Calculated properties

Crystal  Symmetry  Method  Result
Mg2Y3Zn  P-3m1  PBEsol  c33 104.0 GPa; c44 21.46 GPa; directionally averaged bare plasma frequency 3.011 eV; intraband plasma energy for polarisation parallel to the basal plane 3.213 eV; ħω_p,c 2.560 eV; ρ0λ averaged over transport directions 15.08 10⁻¹⁶ Ω m²
tetragonal ordered In₀.₅Ga₀.₂₅Al₀.₂₅P  P4̄m2, No. 115  PBEsol  c33 110.2 GPa; c44 51.06 GPa; polycrystalline Poisson's ratio ν (Hill average) 0.279; theoretical Vickers hardness (Hv, empirical model) 5.929 GPa; longitudinal acoustic velocity (polycrystalline average) 5.574 km/s; transverse sound velocity vt of the polycrystalline aggregate 3.088 km/s
KLiGeF6  P312  PBEsol  c33 42.06 GPa; c44 15.19 GPa; polycrystalline Poisson's ratio ν (Hill average) 0.285; longitudinal acoustic velocity (polycrystalline average) 4.066 km/s; transverse sound velocity vt of the polycrystalline aggregate 2.228 km/s; θD from the mean sound velocity 303.2 K
RbPtO6Br  P312  PBEsol  c33 57.13 GPa; c44 13.45 GPa; polycrystalline Poisson's ratio ν (Hill average) 0.297; longitudinal acoustic velocity (polycrystalline average) 4.199 km/s; transverse sound velocity vt of the polycrystalline aggregate 2.258 km/s; θD from the mean sound velocity 300.3 K
Cu2TiAs2  P-3m1  PBEsol  c33 180.8 GPa; c44 51.61 GPa; polycrystalline Poisson's ratio ν (Hill average) 0.331; longitudinal acoustic velocity (polycrystalline average) 5.198 km/s; transverse sound velocity vt of the polycrystalline aggregate 2.614 km/s; θD from the mean sound velocity 349.6 K
tetragonal ScNbV₂P₂  I4mm, No. 107  PBEsol  c33 325.0 GPa; c44 97.55 GPa; polycrystalline Poisson's ratio ν (Hill average) 0.297
rhombohedral RbYO₂  R3̄m, No. 166  PBEsol  c33 155.1 GPa; c44 33.95 GPa; polycrystalline Poisson's ratio ν (Hill average) 0.254; longitudinal acoustic velocity (polycrystalline average) 5.520 km/s; transverse sound velocity vt of the polycrystalline aggregate 3.171 km/s; θD from the mean sound velocity 410.0 K
rhombohedral VSn₂S₆  R3̄, No. 148  rVV10  c33 35.75 GPa; c44 10.49 GPa; polycrystalline Poisson's ratio ν (Hill average) 0.285
trigonal Sn₁₁C  P3m1, No. 156  PBEsol  c33 99.90 GPa; c44 18.02 GPa; polycrystalline Poisson's ratio ν (Hill average) 0.313; theoretical Vickers hardness (Hv, empirical model) 2.925 GPa; longitudinal acoustic velocity (polycrystalline average) 3.514 km/s; transverse sound velocity vt of the polycrystalline aggregate 1.832 km/s
Ga2Al2P3Bi  P3m1  HSE06  c33 155.0 GPa; c44 32.36 GPa; polycrystalline Poisson's ratio ν (Hill average) 0.277; longitudinal acoustic velocity (polycrystalline average) 5.257 km/s; transverse sound velocity vt of the polycrystalline aggregate 2.918 km/s; θD from the mean sound velocity 340.6 K
tetragonal Ti₄NiAg  P4/mmm, No. 123  PBEsol  c33 166.7 GPa; c44 83.99 GPa; polycrystalline Poisson's ratio ν (Hill average) 0.316; longitudinal acoustic velocity (polycrystalline average) 5.785 km/s; transverse sound velocity vt of the polycrystalline aggregate 2.999 km/s; θD from the mean sound velocity 401.8 K
tetragonal Na₂HOCl  P4mm, No. 99  rVV10  c33 34.55 GPa; c44 12.14 GPa; polycrystalline Poisson's ratio ν (Hill average) 0.270; longitudinal acoustic velocity (polycrystalline average) 4.821 km/s; transverse sound velocity vt of the polycrystalline aggregate 2.707 km/s; θD from the mean sound velocity 360.3 K